Relaxed structures from a DFT study of Co on Al's site in InAl3As4 (P-43m)

They can include metastable forms and reference structures, such as a clean host or a free molecule. Learned potentials proposed many of the starting structures, and made any amorphous part.

A periodic cell (Al17As24CoIn6, charge +3, net moment 1 μB), relaxed in HSE06:
48
Lattice="-5.7807 -5.7807 5.7807 -5.7807 5.7807 5.7807 -5.7807 0 -11.5614" pbc="T T T"
As -7.292 -1.493 -10.046
As -7.37 1.59 -7.365
As -10.073 -1.527 -7.256
As -10.106 4.328 -7.228
In -5.72 0.064 -5.855
Al -8.618 -2.873 -5.793
Al -8.722 2.909 -5.77
In -11.611 -5.716 -5.718
In -11.556 -0.068 -5.728
As -7.237 -1.448 -4.34
As -10.076 1.493 -4.268
As -9.976 -4.183 -4.189
As -13.132 -1.585 -4.195
Co -11.565 -2.908 -2.889
Al -8.628 -0.002 -2.933
Al -2.886 -0.022 -2.894
Al -11.562 2.895 -2.892
Al -5.77 2.879 -2.897
As -9.988 -1.591 -1.592
As -7.253 -4.259 -1.521
As -4.258 -1.521 -1.517
As -13.051 1.494 -1.519
As -7.279 1.516 -1.51
As -10.044 4.284 -1.523
In -11.564 -0.066 -0.062
Al -8.618 -2.911 0.015
In -5.784 -0.038 -0.037
Al -8.67 2.882 -0.007
As -10.038 -4.259 1.496
As -13.045 -1.524 1.474
As -7.263 -1.49 1.502
As -10.041 1.459 1.458
As -4.302 1.522 1.523
As -7.292 4.265 1.51
Al -11.537 2.881 2.835
Al -5.786 -2.902 2.891
Al -14.397 -0.04 2.902
Al -8.668 -0.029 2.889
Al -2.94 -0.044 2.874
Al -5.813 2.882 2.938
As -7.302 -4.256 4.281
As -10.07 -1.494 4.271
As -7.298 1.457 4.32
Al -8.718 -2.908 5.762
In -11.551 -0.034 5.8
Al -8.666 2.877 5.788
As -10.061 1.512 7.288
Al -8.712 -0.007 8.706

A periodic cell (Al17As24CoIn6, net moment 4 μB), relaxed in HSE06:
48
Lattice="-5.7807 -5.7807 5.7807 -5.7807 5.7807 5.7807 -5.7807 0 -11.5614" pbc="T T T"
As -10.059 -1.51 -7.273
As -7.314 1.549 -7.322
Al -8.656 -2.893 -5.783
In -5.772 0.035 -5.82
Al -8.691 2.89 -5.775
In -11.568 -5.744 -5.745
In -11.572 -0.041 -5.744
As -7.272 -1.482 -4.302
As -10.067 1.496 -4.272
As -10.038 -4.227 -4.232
As -13.091 -1.55 -4.223
Co -11.565 -2.902 -2.886
Al -8.66 0.005 -2.9
Al -2.892 0.001 -2.891
Al -11.565 2.893 -2.891
As -10.033 -1.551 -1.558
As -7.27 -4.275 -1.508
As -15.855 -1.484 -1.481
As -4.272 -1.514 -1.511
As -13.059 1.498 -1.506
As -7.284 1.51 -1.508
As -10.05 4.281 -1.515
Al -8.656 -2.89 -0.007
In -11.553 -0.042 -0.039
In -5.784 -0.007 -0.007
Al -8.674 2.89 -0.003
As -10.049 -4.27 1.496
As -13.067 -1.508 1.495
As -7.285 -1.506 1.508
As -1.513 -1.496 1.512
As -10.059 1.485 1.485
As -4.296 1.504 1.507
As -7.289 4.27 1.511
Al -11.56 -2.892 2.882
Al -5.786 -2.892 2.898
Al -14.438 0.007 2.886
Al -8.673 -0.003 2.889
Al -2.908 0.006 2.893
Al -11.559 2.891 2.869
Al -5.788 2.889 2.911
As -7.296 -4.27 4.284
As -10.058 -1.509 4.272
As -7.288 1.484 4.296
Al -8.687 -2.891 5.79
In -11.558 -0.007 5.782
Al -8.671 2.888 5.787
As -10.063 1.507 7.29
Al -8.684 0.004 8.68

A periodic cell (Al17As24CoIn6, charge +2), relaxed in HSE06:
48
Lattice="-5.7807 -5.7807 5.7807 -5.7807 5.7807 5.7807 -5.7807 0 -11.5614" pbc="T T T"
As -7.231 1.627 -7.397
Al -8.677 -2.829 -5.785
In -11.544 -0.028 -5.76
In -5.722 0.04 -5.822
Al -8.669 2.953 -5.775
As -7.272 -1.467 -4.313
As -10.057 1.513 -4.301
As -10.131 -4.139 -4.147
As -12.995 -1.63 -4.14
Al -8.668 0.016 -2.955
Co -11.569 -2.891 -2.876
Al -2.891 -0.013 -2.893
Al -11.564 2.897 -2.891
Al -5.792 2.887 -2.868
Al -14.452 0.009 -2.827
As -10.123 -1.63 -1.64
As -7.249 -4.266 -1.516
As -15.856 -1.467 -1.466
As -4.27 -1.522 -1.517
As -13.073 1.519 -1.48
As -7.311 1.483 -1.511
As -10.048 4.265 -1.512
Al -8.66 -2.948 -0.006
In -11.585 -0.029 -0.027
In -5.787 -0.023 -0.021
In -0.058 0.043 0.039
Al -8.664 2.878 0.005
As -10.06 -4.262 1.519
As -13.076 -1.479 1.523
As -7.301 -1.519 1.481
As -1.515 -1.512 1.511
As -10.043 1.457 1.473
As -4.316 1.515 1.512
As -7.288 4.262 1.514
Al -2.894 0.019 2.832
Al -11.541 2.887 2.844
Al -5.772 -2.897 2.864
Al -14.455 0.022 2.948
Al -8.671 -0.028 2.889
Al -5.805 2.889 2.934
As -7.285 -4.261 4.261
As -10.041 -1.52 4.294
As -4.274 -1.483 4.263
As -7.301 1.46 4.306
Al -8.681 -2.944 5.787
In -11.552 -0.022 5.795
Al -8.68 2.876 5.778
As -10.033 1.478 7.292

A periodic cell (Al17As24CoIn6, charge +2), relaxed in HSE06:
48
Lattice="-5.7807 -5.7807 5.7807 -5.7807 5.7807 5.7807 -5.7807 0 -11.5614" pbc="T T T"
As -10.074 -1.518 -7.263
As -7.36 1.573 -7.339
As -10.104 4.319 -7.228
In -5.722 0.064 -5.85
Al -8.625 -2.864 -5.797
Al -8.721 2.917 -5.76
In -11.619 -5.716 -5.717
In -11.565 -0.061 -5.729
As -7.242 -1.458 -4.333
As -10.082 1.491 -4.266
As -9.995 -4.2 -4.212
As -13.135 -1.574 -4.197
Co -11.568 -2.894 -2.887
Al -8.628 0.01 -2.933
Al -2.889 -0.003 -2.892
Al -11.565 2.903 -2.889
As -9.991 -1.58 -1.585
As -7.24 -4.268 -1.514
As -4.263 -1.513 -1.516
As -13.049 1.493 -1.513
As -7.279 1.518 -1.517
As -10.038 4.283 -1.523
In -11.559 -0.06 -0.055
Al -8.617 -2.915 0.008
In -5.794 -0.028 -0.032
Al -8.666 2.887 -0.004
As -10.038 -4.263 1.491
As -13.053 -1.513 1.485
As -7.273 -1.497 1.507
As -1.524 -1.495 1.521
As -10.042 1.464 1.464
As -4.323 1.516 1.52
As -7.294 4.272 1.514
Al -11.54 2.89 2.842
Al -11.55 -2.896 2.876
Al -5.794 -2.898 2.901
Al -14.403 -0.011 2.906
Al -8.672 -0.018 2.89
Al -2.941 -0.016 2.874
Al -5.816 2.892 2.939
As -7.308 -4.259 4.291
As -10.07 -1.5 4.271
As -7.302 1.461 4.319
Al -8.726 -2.91 5.772
In -11.548 -0.023 5.803
Al -8.677 2.882 5.788
As -10.065 1.514 7.298
Al -8.717 0.007 8.712

A periodic cell (Al17As24CoIn6, charge +2, net moment 4 μB), relaxed in HSE06:
48
Lattice="-5.7807 -5.7807 5.7807 -5.7807 5.7807 5.7807 -5.7807 0 -11.5614" pbc="T T T"
As -7.284 -1.479 -10.047
As -10.04 -1.502 -7.279
As -7.372 1.616 -7.336
Al -8.609 -2.883 -5.813
In -5.728 0.085 -5.847
In -11.596 -5.703 -5.728
In -11.551 -0.09 -5.728
Al -8.738 2.919 -5.744
As -7.243 -1.454 -4.333
As -10.082 1.482 -4.256
As -9.998 -4.176 -4.242
Co -11.56 -2.905 -2.888
Al -8.652 -0.024 -2.916
Al -2.888 -0.015 -2.891
Al -11.562 2.908 -2.892
Al -5.789 2.879 -2.893
Al -14.479 -0.025 -2.844
As -7.246 -4.254 -1.502
As -10.016 -1.591 -1.549
As -4.262 -1.51 -1.498
As -13.035 1.487 -1.523
As -7.305 1.506 -1.514
As -10.052 4.303 -1.525
Al -8.628 -2.898 0.019
In -11.555 -0.077 -0.044
In -5.8 -0.025 -0.02
Al -8.688 2.89 -0.011
As -10.04 -4.255 1.51
As -13.073 -1.497 1.503
As -7.272 -1.501 1.514
As -10.059 1.468 1.468
As -4.33 1.518 1.498
As -7.295 4.269 1.499
Al -2.927 0.011 2.849
Al -5.775 -2.896 2.89
Al -14.42 0.018 2.908
Al -8.677 -0.02 2.889
Al -11.528 2.894 2.862
Al -5.825 2.879 2.922
As -7.296 -4.259 4.27
As -10.068 -1.51 4.27
As -7.291 1.449 4.329
As -4.337 4.312 4.325
Al -8.719 -2.919 5.762
In -11.546 -0.019 5.79
Al -8.659 2.888 5.796
As -10.037 1.502 7.3
As -7.353 -1.608 7.352

A periodic cell (Al17As24CoIn6, charge +1, net moment 3 μB), relaxed in HSE06:
48
Lattice="-5.7807 -5.7807 5.7807 -5.7807 5.7807 5.7807 -5.7807 0 -11.5614" pbc="T T T"
As -7.289 -1.483 -10.046
As -10.044 -1.505 -7.277
As -7.372 1.607 -7.333
Al -8.615 -2.879 -5.816
In -5.729 0.078 -5.848
In -11.593 -5.71 -5.732
In -11.554 -0.084 -5.726
Al -8.734 2.931 -5.743
As -10.007 -4.192 -4.254
As -7.252 -1.46 -4.331
As -10.083 1.479 -4.263
Co -11.555 -2.908 -2.887
Al -8.649 -0.004 -2.916
Al -2.889 -0.009 -2.893
Al -11.563 2.905 -2.891
Al -5.79 2.884 -2.894
Al -14.483 -0.003 -2.834
As -7.247 -4.264 -1.505
As -10.01 -1.579 -1.545
As -4.265 -1.518 -1.507
As -13.031 1.483 -1.511
As -7.293 1.496 -1.514
As -10.045 4.301 -1.531
Al -8.62 -2.9 0.015
In -11.547 -0.064 -0.04
In -5.793 -0.019 -0.021
Al -8.675 2.888 -0.012
As -10.042 -4.258 1.502
As -13.068 -1.499 1.501
As -7.27 -1.502 1.513
As -10.052 1.471 1.472
As -4.331 1.505 1.497
As -7.29 4.262 1.508
Al -5.774 -2.894 2.89
Al -14.418 0.033 2.898
Al -8.677 -0.016 2.89
Al -2.931 0.021 2.851
Al -11.537 2.896 2.857
Al -5.813 2.879 2.926
As -7.293 -4.265 4.274
As -10.069 -1.51 4.274
As -7.295 1.449 4.33
As -4.331 4.305 4.322
Al -8.725 -2.927 5.762
In -11.555 -0.009 5.791
Al -8.672 2.886 5.799
As -10.047 1.488 7.301
As -7.364 -1.604 7.357

A periodic cell (Al17As24CoIn6, charge +2, net moment 2 μB), relaxed in DD-RSH-CAM:
48
Lattice="-5.7807 -5.7807 5.7807 -5.7807 5.7807 5.7807 -5.7807 0 -11.5614" pbc="T T T"
As -7.3 -1.485 -10.029
As -10.072 -1.531 -7.254
As -7.401 1.539 -7.31
Al -8.613 -2.887 -5.797
In -5.726 0.059 -5.845
Al -8.733 2.898 -5.76
In -11.611 -5.721 -5.722
In -11.566 -0.062 -5.73
As -7.241 -1.465 -4.326
As -10.083 1.497 -4.261
As -9.951 -4.234 -4.241
Co -11.566 -2.899 -2.889
Al -8.622 0.009 -2.93
Al -2.889 -0.009 -2.89
Al -11.565 2.896 -2.889
As -7.244 -4.266 -1.52
As -9.939 -1.527 -1.529
As -4.262 -1.516 -1.521
As -13.047 1.498 -1.518
As -7.276 1.523 -1.518
As -10.042 4.292 -1.536
In -11.557 -0.061 -0.056
Al -8.605 -2.912 0.013
In -5.786 -0.022 -0.024
Al -8.669 2.895 -0.016
As -10.035 -4.253 1.495
As -13.052 -1.527 1.475
As -7.269 -1.492 1.515
As -10.035 1.479 1.465
As -4.322 1.513 1.522
As -7.296 4.269 1.518
Al -11.534 2.885 2.847
Al -11.551 -2.898 2.874
Al -5.797 -2.896 2.905
Al -14.388 -0.026 2.887
Al -8.674 -0.022 2.892
Al -2.957 -0.028 2.891
Al -5.818 2.884 2.933
As -7.31 -4.25 4.289
As -10.074 -1.5 4.264
As -7.312 1.478 4.319
As -4.324 4.312 4.323
Al -8.739 -2.91 5.772
In -11.555 -0.021 5.795
Al -8.676 2.894 5.801
As -7.405 -1.526 7.313
As -10.071 1.523 7.302
Al -8.723 0.01 8.708

A periodic cell (Al17As24CoIn6, charge +1, net moment 1 μB), relaxed in DD-RSH-CAM:
48
Lattice="-5.7807 -5.7807 5.7807 -5.7807 5.7807 5.7807 -5.7807 0 -11.5614" pbc="T T T"
In -5.832 0.05 -11.508
As -7.305 -1.496 -10.029
As -10.066 -1.533 -7.267
As -7.386 1.526 -7.297
Al -8.611 -2.883 -5.803
In -5.722 0.049 -5.848
Al -8.727 2.899 -5.762
In -11.562 -0.062 -5.738
As -9.959 -4.251 -4.265
As -7.238 -1.471 -4.326
As -10.081 1.488 -4.266
Co -11.562 -2.899 -2.893
Al -8.624 0.018 -2.933
Al -2.887 -0.009 -2.894
Al -11.563 2.895 -2.892
As -7.234 -4.291 -1.515
As -9.943 -1.53 -1.536
As -4.263 -1.522 -1.518
As -13.044 1.49 -1.519
As -7.273 1.511 -1.53
As -10.032 4.282 -1.543
In -11.555 -0.061 -0.057
Al -8.604 -2.918 -0.004
In -5.792 -0.019 -0.025
Al -8.664 2.887 -0.022
As -10.029 -4.265 1.486
As -13.053 -1.529 1.478
As -7.276 -1.507 1.509
As -10.04 1.472 1.464
As -4.326 1.489 1.509
As -7.291 4.264 1.507
Al -11.546 -2.901 2.869
Al -5.797 -2.899 2.901
Al -14.39 -0.008 2.883
Al -8.671 -0.017 2.887
Al -2.948 -0.009 2.887
Al -11.537 2.884 2.855
Al -5.807 2.885 2.919
As -7.31 -4.26 4.29
As -10.062 -1.515 4.26
As -7.298 1.47 4.311
As -4.318 4.306 4.316
Al -8.734 -2.914 5.78
In -11.541 -0.019 5.791
Al -8.674 2.887 5.795
As -7.394 -1.529 7.312
As -10.067 1.514 7.304
Al -8.715 0.019 8.702

A periodic cell (Al17As24CoIn6, net moment 4 μB), relaxed in DD-RSH-CAM with forces of up to 0.20 eV/Å left:
48
Lattice="-5.7807 -5.7807 5.7807 -5.7807 5.7807 5.7807 -5.7807 0 -11.5614" pbc="T T T"
As -7.279 -1.487 -10.05
As -10.047 -1.526 -7.267
As -7.39 1.502 -7.262
In -11.543 -5.756 -5.766
Al -8.635 -2.925 -5.796
In -5.752 0.028 -5.812
Al -8.719 2.9 -5.758
In -11.553 -0.049 -5.746
As -10.005 -4.274 -4.31
As -7.286 -1.487 -4.29
As -10.069 1.486 -4.251
Co -11.549 -2.898 -2.888
Al -5.777 -2.877 -2.892
Al -8.664 -0.004 -2.861
Al -2.888 -0.002 -2.891
Al -11.563 2.895 -2.891
As -7.281 -4.267 -1.507
As -10.005 -1.509 -1.478
As -4.27 -1.507 -1.5
As -13.036 1.488 -1.521
As -7.276 1.523 -1.511
As -10.044 4.293 -1.535
Al -8.642 -2.864 0.011
In -11.526 -0.022 -0.016
In -5.796 -0.011 -0.009
Al -8.68 2.899 -0.011
As -10.037 -4.268 1.497
As -13.054 -1.513 1.49
As -7.272 -1.504 1.533
As -10.059 1.518 1.508
As -4.304 1.498 1.496
As -7.286 4.271 1.502
Al -11.561 -2.895 2.869
Al -5.784 -2.89 2.909
Al -14.432 0.019 2.853
Al -8.677 0.005 2.889
Al -2.925 -0.004 2.879
Al -5.795 2.879 2.894
As -7.29 -4.281 4.281
As -10.068 -1.508 4.257
As -7.291 1.488 4.304
As -4.305 4.27 4.276
Al -8.713 -2.907 5.755
In -11.559 0.004 5.776
Al -8.668 2.9 5.802
As -7.388 -1.523 7.276
As -10.063 1.513 7.297
Al -8.697 0.003 8.688

A periodic cell (Al17As24CoIn6, charge -1, net moment 3 μB), relaxed in DD-RSH-CAM:
48
Lattice="-5.7807 -5.7807 5.7807 -5.7807 5.7807 5.7807 -5.7807 0 -11.5614" pbc="T T T"
Al -8.686 -0.005 -8.639
As -10.064 -1.521 -7.265
As -7.318 1.492 -7.277
Al -8.662 -2.924 -5.778
In -5.812 0.002 -5.795
Al -8.684 2.856 -5.781
As -10.029 -4.287 -4.281
As -7.291 -1.509 -4.27
As -10.069 1.492 -4.263
Co -11.565 -2.89 -2.89
Al -5.791 -2.889 -2.888
Al -8.666 0.003 -2.866
Al -2.892 0.007 -2.89
Al -11.564 2.891 -2.89
As -7.291 -4.28 -1.502
As -10.021 -1.501 -1.5
As -4.274 -1.507 -1.507
As -13.058 1.492 -1.515
As -7.274 1.524 -1.502
As -10.052 4.283 -1.51
Al -8.663 -2.864 0.001
In -17.31 0.003 0.011
In -11.53 -0.016 -0.018
In -5.783 0 0
Al -8.678 2.897 -0.002
As -10.049 -4.282 1.489
As -13.06 -1.518 1.483
As -7.278 -1.5 1.524
As -1.511 -1.494 1.509
As -10.061 1.515 1.509
As -4.276 1.5 1.503
As -7.288 4.277 1.507
Al -11.557 -2.893 2.867
Al -5.789 -2.894 2.913
Al -14.441 -0.006 2.858
Al -8.674 0.013 2.891
Al -5.776 2.891 2.889
As -7.296 -4.282 4.293
As -10.065 -1.503 4.257
As -7.286 1.515 4.273
As -4.272 4.27 4.27
Al -8.682 -2.866 5.783
In -11.56 0 5.776
In -5.811 -0.014 5.794
Al -8.668 2.896 5.786
As -7.322 -1.497 7.278
As -10.073 1.522 7.284
Al -8.679 0.003 8.648

A periodic cell (Al17As24CoIn6, charge -2, net moment 2 μB), relaxed in DD-RSH-CAM:
48
Lattice="-5.7807 -5.7807 5.7807 -5.7807 5.7807 5.7807 -5.7807 0 -11.5614" pbc="T T T"
As -7.285 -1.494 -10.05
Al -8.657 0.002 -8.6
As -10.053 -1.536 -7.255
As -7.27 1.536 -7.337
In -5.85 0.014 -5.827
Al -8.663 2.814 -5.818
Al -8.681 -2.966 -5.74
As -7.281 -1.519 -4.266
As -10.062 1.49 -4.266
As -10.076 -4.246 -4.222
Al -5.793 -2.891 -2.877
Co -11.567 -2.776 -2.896
Al -8.675 -0.02 -2.852
Al -2.893 0.017 -2.888
Al -11.564 2.878 -2.89
As -7.301 -4.289 -1.508
As -10 -1.524 -1.492
As -4.278 -1.498 -1.498
As -13.064 1.49 -1.513
As -7.272 1.522 -1.515
As -10.057 4.283 -1.512
Al -8.663 -2.86 0.007
In -17.271 0.014 0.041
In -11.526 -0.045 -0.039
In -5.787 0.01 0.013
Al -8.679 2.899 -0.011
As -10.062 -4.296 1.478
As -13.071 -1.532 1.474
As -7.275 -1.497 1.541
As -10.076 1.517 1.499
As -4.262 1.493 1.513
As -7.288 4.288 1.499
Al -14.467 0.002 2.822
Al -11.559 -2.888 2.852
Al -5.789 -2.888 2.93
Al -8.672 0.033 2.89
Al -5.776 2.891 2.876
As -10.068 -1.499 4.238
As -7.284 -4.295 4.305
As -7.271 1.519 4.283
As -4.28 4.257 4.264
Al -8.684 -2.86 5.775
In -11.556 0.008 5.766
In -5.815 -0.043 5.814
Al -8.665 2.9 5.795
As -7.348 -1.516 7.267
As -10.076 1.524 7.297
Al -8.671 -0.017 8.634

A periodic cell (Al17As24CoIn6, charge -2, net moment 2 μB), relaxed in DD-RSH-CAM:
48
Lattice="-5.7807 -5.7807 5.7807 -5.7807 5.7807 5.7807 -5.7807 0 -11.5614" pbc="T T T"
As -7.287 -1.492 -10.047
Al -8.692 0 -8.642
As -10.061 -1.528 -7.266
As -7.328 1.487 -7.274
Al -8.659 -2.942 -5.773
In -5.801 0.01 -5.795
Al -8.689 2.838 -5.783
As -10.024 -4.292 -4.281
As -7.281 -1.513 -4.273
As -10.068 1.493 -4.257
Co -11.567 -2.891 -2.89
Al -5.788 -2.884 -2.885
Al -8.654 0.006 -2.865
Al -2.894 -0.001 -2.889
Al -11.566 2.874 -2.89
As -7.286 -4.282 -1.5
As -10.011 -1.495 -1.498
As -4.271 -1.503 -1.505
As -13.062 1.493 -1.517
As -7.27 1.524 -1.503
As -10.054 4.285 -1.518
Al -8.661 -2.859 -0.001
In -17.319 0.011 0.008
In -11.536 -0.012 -0.015
In -5.787 -0.02 0.002
Al -8.68 2.908 -0.01
As -10.048 -4.279 1.488
As -13.062 -1.524 1.482
As -7.282 -1.499 1.534
As -10.061 1.518 1.504
As -4.279 1.499 1.501
As -7.296 4.282 1.509
Al -11.559 -2.885 2.865
Al -5.788 -2.887 2.916
Al -14.433 0 2.861
Al -8.674 0.008 2.891
Al -5.778 2.896 2.885
As -10.064 -1.502 4.25
As -7.298 -4.28 4.294
As -7.285 1.518 4.277
As -4.279 4.265 4.27
Al -8.682 -2.861 5.784
In -11.559 -0.021 5.776
In -5.803 -0.009 5.789
Al -8.664 2.907 5.794
As -7.33 -1.49 7.273
As -10.075 1.523 7.284
Al -8.689 0.007 8.645

A periodic cell (Al17As24CoIn6, charge +4, net moment 2 μB), relaxed in DD-RSH-CAM:
48
Lattice="-5.7807 -5.7807 5.7807 -5.7807 5.7807 5.7807 -5.7807 0 -11.5614" pbc="T T T"
As -7.293 -1.479 -10.04
As -7.417 1.541 -7.297
As -10.065 -1.514 -7.232
In -5.705 0.082 -5.86
Al -8.59 -2.866 -5.799
Al -8.749 2.905 -5.756
In -11.593 -5.712 -5.714
In -11.585 -0.076 -5.72
As -7.218 -1.435 -4.332
As -10.096 1.497 -4.261
As -9.907 -4.229 -4.234
Co -11.57 -2.913 -2.899
Al -8.631 0 -2.948
Al -2.87 -0.011 -2.902
Al -11.563 2.899 -2.888
Al -5.773 2.874 -2.909
As -9.954 -1.527 -1.553
As -7.239 -4.244 -1.542
As -4.253 -1.516 -1.513
As -13.055 1.503 -1.533
As -7.309 1.519 -1.515
As -10.038 4.284 -1.52
In -11.578 -0.07 -0.056
In -5.767 -0.016 -0.065
Al -8.602 -2.891 -0.031
Al -8.678 2.89 -0.005
As -10.002 -4.231 1.515
As -13.054 -1.539 1.476
As -10.046 1.473 1.46
As -7.3 4.266 1.512
As -7.297 -1.514 1.57
As -4.337 1.501 1.556
Al -11.527 2.897 2.825
Al -5.737 -2.89 2.922
Al -14.38 -0.062 2.904
Al -8.703 -0.007 2.909
Al -2.938 -0.049 2.893
Al -5.833 2.889 2.946
As -7.312 -4.241 4.273
As -10.1 -1.503 4.267
As -7.314 1.469 4.323
As -4.331 4.318 4.321
Al -8.755 -2.921 5.747
In -11.557 -0.028 5.814
Al -8.655 2.892 5.801
As -7.43 -1.56 7.319
As -10.063 1.537 7.288
Al -8.731 -0.006 8.703

A periodic cell (Al17As24CoIn6, charge -4), relaxed in DD-RSH-CAM:
48
Lattice="-5.7807 -5.7807 5.7807 -5.7807 5.7807 5.7807 -5.7807 0 -11.5614" pbc="T T T"
As -7.258 -1.469 -10.043
Al -8.687 0.023 -8.637
As -10.035 -1.532 -7.262
As -7.319 1.528 -7.304
In -11.494 -5.737 -5.771
Al -8.638 -2.984 -5.777
In -5.826 0.046 -5.816
Al -8.691 2.796 -5.791
As -10.019 -4.253 -4.267
As -7.276 -1.508 -4.279
As -10.067 1.469 -4.254
As -13.043 -1.559 -4.241
Co -11.558 -2.983 -2.9
Al -5.791 -2.887 -2.905
Al -2.886 -0.025 -2.895
Al -11.556 2.846 -2.898
Al -8.665 -0.02 -2.83
As -10.057 -1.566 -1.564
As -7.269 -4.285 -1.493
As -4.257 -1.526 -1.516
As -13.047 1.471 -1.535
As -7.265 1.523 -1.501
As -10.064 4.307 -1.538
In -11.498 -0.049 -0.053
Al -8.678 -2.825 -0.026
In -5.785 -0.057 -0.01
Al -8.697 2.924 -0.033
As -10.039 -4.282 1.486
As -13.066 -1.526 1.462
As -7.273 -1.515 1.539
As -10.054 1.507 1.491
As -4.278 1.498 1.474
As -7.297 4.26 1.507
Al -11.568 -2.881 2.844
Al -14.422 0.024 2.837
Al -5.76 -2.88 2.919
Al -8.665 -0.013 2.885
Al -5.758 2.896 2.886
As -10.059 -1.518 4.231
As -7.287 -4.281 4.28
As -7.275 1.512 4.274
Al -8.647 -2.823 5.792
In -11.546 -0.057 5.775
In -5.821 -0.047 5.804
Al -8.63 2.926 5.801
As -10.062 1.521 7.265
Al -8.659 -0.022 8.594
As -10.044 -1.513 10.039

A periodic cell (Al17As24CoIn6, charge -4, net moment 2 μB), relaxed in DD-RSH-CAM:
48
Lattice="-5.7807 -5.7807 5.7807 -5.7807 5.7807 5.7807 -5.7807 0 -11.5614" pbc="T T T"
As -7.273 -1.492 -10.048
As -10.034 -1.532 -7.267
As -7.325 1.481 -7.279
Al -8.637 -2.956 -5.784
In -5.792 0.008 -5.8
Al -8.691 2.824 -5.785
As -10.013 -4.296 -4.293
As -7.279 -1.517 -4.278
As -10.069 1.471 -4.261
Co -11.559 -2.915 -2.896
Al -8.645 0.001 -2.864
Al -2.884 -0.011 -2.896
Al -11.556 2.86 -2.898
As -7.274 -4.286 -1.497
As -10.005 -1.509 -1.508
As -4.255 -1.519 -1.514
As -13.045 1.473 -1.53
As -7.262 1.523 -1.507
As -10.05 4.285 -1.532
Al -8.653 -2.861 -0.003
In -17.308 0.006 -0.006
In -11.515 -0.022 -0.021
In -5.783 -0.036 -0.013
Al -8.683 2.9 -0.022
As -10.038 -4.281 1.487
As -13.069 -1.526 1.466
As -7.268 -1.518 1.535
As -10.048 1.513 1.508
As -4.275 1.497 1.482
As -7.294 4.267 1.5
Al -11.564 -2.892 2.847
Al -5.767 -2.892 2.917
Al -14.42 0.002 2.859
Al -8.663 -0.005 2.885
Al -2.909 -0.001 2.901
Al -11.563 2.887 2.889
Al -5.768 2.89 2.875
As -10.061 -1.521 4.232
As -7.291 -4.281 4.28
As -7.28 1.516 4.26
As -4.26 4.259 4.258
Al -8.674 -2.86 5.77
In -11.543 -0.037 5.774
In -5.803 -0.024 5.774
Al -8.645 2.902 5.79
As -7.316 -1.504 7.267
As -10.067 1.522 7.273
Al -8.679 0 8.626

A periodic cell (Al17As24CoIn6, charge -3, net moment 1 μB), relaxed in DD-RSH-CAM:
48
Lattice="-5.7807 -5.7807 5.7807 -5.7807 5.7807 5.7807 -5.7807 0 -11.5614" pbc="T T T"
As -7.283 -1.49 -10.055
Al -8.678 -0.006 -8.641
As -10.049 -1.53 -7.271
As -7.32 1.491 -7.278
Al -8.653 -2.937 -5.782
In -5.815 0 -5.796
Al -8.686 2.841 -5.783
As -10.023 -4.288 -4.289
As -7.289 -1.524 -4.263
As -10.073 1.487 -4.265
Co -11.562 -2.901 -2.894
Al -5.788 -2.898 -2.873
Al -8.669 -0.003 -2.871
Al -2.89 0.008 -2.894
Al -11.562 2.883 -2.895
As -7.301 -4.285 -1.497
As -10.015 -1.508 -1.503
As -4.264 -1.506 -1.505
As -13.048 1.489 -1.52
As -7.275 1.52 -1.514
As -10.055 4.287 -1.515
Al -8.663 -2.862 0.005
In -17.3 0 0.002
In -11.529 -0.029 -0.021
In -5.786 -0.004 -0.002
Al -8.68 2.891 -0.011
As -10.05 -4.285 1.484
As -13.07 -1.525 1.479
As -7.274 -1.51 1.533
As -10.064 1.517 1.511
As -4.259 1.496 1.493
As -7.293 4.278 1.497
Al -11.561 -2.896 2.858
Al -5.783 -2.898 2.916
Al -14.443 -0.006 2.853
Al -8.669 0.014 2.888
Al -5.772 2.885 2.866
As -10.064 -1.514 4.24
As -7.293 -4.286 4.293
As -7.276 1.518 4.264
As -4.264 4.254 4.254
Al -8.676 -2.861 5.771
In -11.551 -0.005 5.77
In -5.803 -0.029 5.787
Al -8.659 2.89 5.787
As -7.319 -1.504 7.274
As -10.067 1.519 7.29
Al -8.668 -0.002 8.642

A periodic cell (Al17As24CoIn6, charge +3, net moment 1 μB), relaxed in DD-RSH-CAM:
48
Lattice="-5.7807 -5.7807 5.7807 -5.7807 5.7807 5.7807 -5.7807 0 -11.5614" pbc="T T T"
As -7.298 -1.5 -10.042
As -10.075 -1.535 -7.259
As -7.414 1.522 -7.304
As -10.098 4.308 -7.238
Al -8.609 -2.882 -5.805
In -5.71 0.051 -5.84
Al -8.729 2.899 -5.756
In -11.558 -0.064 -5.735
As -7.242 -1.461 -4.33
As -10.078 1.493 -4.255
As -9.934 -4.247 -4.249
Co -11.565 -2.905 -2.888
Al -8.607 0.005 -2.922
Al -2.881 -0.022 -2.896
Al -11.562 2.89 -2.892
As -7.247 -4.254 -1.525
As -9.932 -1.531 -1.532
As -4.254 -1.512 -1.514
As -13.051 1.494 -1.532
As -7.264 1.544 -1.516
As -10.038 4.276 -1.528
In -11.559 -0.061 -0.057
Al -8.6 -2.908 0.023
In -5.793 -0.035 -0.036
Al -8.667 2.887 -0.01
In -0.052 0.051 0.052
As -10.019 -4.26 1.499
As -13.045 -1.528 1.473
As -7.258 -1.49 1.523
As -10.034 1.478 1.472
As -4.305 1.53 1.532
As -7.288 4.271 1.507
Al -11.534 2.889 2.843
Al -11.54 -2.901 2.86
Al -5.801 -2.902 2.91
Al -14.386 -0.052 2.9
Al -2.951 -0.058 2.875
Al -8.673 -0.032 2.889
Al -5.822 2.886 2.934
As -7.316 -4.259 4.28
As -10.08 -1.499 4.252
As -7.311 1.47 4.309
Al -8.737 -2.908 5.748
In -11.547 -0.029 5.794
Al -8.67 2.88 5.793
As -7.408 -1.533 7.307
As -10.074 1.538 7.297
Al -8.733 -0.003 8.694
